{"formula": "4H-SiC", "sg": "P63mc", "case": "Rh on Si's site, 4H polytype, charge -2, spin 3/2, on the hexagonal site of Si, about C3v symmetry, nucleus: Rh with 4 C at 2.07 to 2.09 Å, part of the defect and with the most spin", "xc": "DFT-HSE06", "remark": "transition-metal guests' couplings missed their lab check; the orbital term is left out, and may be large", "smallest-magnitude eigenvalue of the ¹⁰³Rh hyperfine tensor A [MHz]": 20.6, "intermediate-magnitude principal value of the ¹⁰³Rh hyperfine tensor [MHz]": 20.6, "principal component of the ¹⁰³Rh A tensor largest in absolute value [MHz]": 22.1, "core-polarisation contribution to the isotropic ¹⁰³Rh hyperfine constant [MHz]": 8.07}